First-principles data

crystal; symmetry; system; functional; remark; result
Cu5FBr4; I4/mmm; pressure: 6 GPa; WC; -; electronic DOS in a window of about ±0.2 eV centered on the Fermi energy 0.046 states/eV per atom
Ti2Rh; I4/mcm; -; PBEsol; -; electronic DOS in a window of about ±0.2 eV centered on the Fermi energy 1.764 states/eV per atom
Ru2Si; P63/mmc; -; PBE; -; electronic DOS in a window of about ±0.2 eV centered on the Fermi energy 1.287 states/eV per atom
TiMo; Cmmm; -; PBEsol; -; "electronic DOS in a window of about ±0.2 eV centered on the Fermi energy 1.208 states/eV per atom; average band velocity magnitude at EF 4.409 10⁵ m/s"
NaSb; F-43m; -; PBE+D3; -; "electronic DOS in a window of about ±0.2 eV centered on the Fermi energy 1.818 states/eV per atom; average band velocity magnitude at EF 3.261 10⁵ m/s"
KSnAsCl2; P-6m2; -; PBE; -; electronic DOS in a window of about ±0.2 eV centered on the Fermi energy 0.892 states/eV per atom
In2SSeTe; -; two-dimensional (2D) nanosheet; r2SCAN; -; electronic DOS in a window of about ±0.2 eV centered on the Fermi energy 0.171 states/eV per atom
Ta2WMo3; Amm2; +4.5% [001]/[100] shear strain; r2SCAN+rVV10; -; electronic DOS in a window of about ±0.2 eV centered on the Fermi energy 0.485 states/eV per atom
δ′-NbN; P63/mmc; at 10 GPa; vdW-DF-cx; -; "electronic DOS in a window of about ±0.2 eV centered on the Fermi energy 0.194 states/eV per atom; average band velocity magnitude at EF 4.787 10⁵ m/s"
InGaNSb; P3m1; at 1.5 GPa; LDA; -; "electronic DOS in a window of about ±0.2 eV centered on the Fermi energy 0.192 states/eV per atom; average band velocity magnitude at EF 4.091 10⁵ m/s"
Cu2CdSnO4; P-3m1; (0001) in-plane biaxial strain of +0.75%; LDA; doubtful: the average over energy may be far from the value at the Fermi level itself, and can even change the other way; electronic DOS in a window of about ±0.2 eV centered on the Fermi energy 0.482 states/eV per atom
Hf3Nb2N5; R-3m; pressure: 3 GPa; WC; -; electronic DOS in a window of about ±0.2 eV centered on the Fermi energy 0.344 states/eV per atom
VWO5; I4mm; using the SnWO5 cell parameters; r2SCAN+rVV10; -; "electronic DOS in a window of about ±0.2 eV centered on the Fermi energy 0.323 states/eV per atom; spin polarization ratio near the Fermi energy 99.92 %; largest on-site spin moment 1.033 Bohr magnetons"
Ru2ZrTiN4; Cmmm; pressure: 2 GPa; LDA; -; "electronic DOS in a window of about ±0.2 eV centered on the Fermi energy 0.777 states/eV per atom; largest on-site spin moment 0.000 Bohr magnetons"
WSnSe4; P-6m2; -; LDA; -; "electronic DOS in a window of about ±0.2 eV centered on the Fermi energy 0.345 states/eV per atom; arithmetic mean of the Voigt and Reuss shear moduli 22.21 GPa; Young's modulus E in the Hill approximation 59.00 GPa; C11 130.6 GPa; C12 36.53 GPa; C13 39.54 GPa"
WNbS4; -; two-dimensional (2D) nanosheet; PBE; -; electronic DOS in a window of about ±0.2 eV centered on the Fermi energy 0.446 states/eV per atom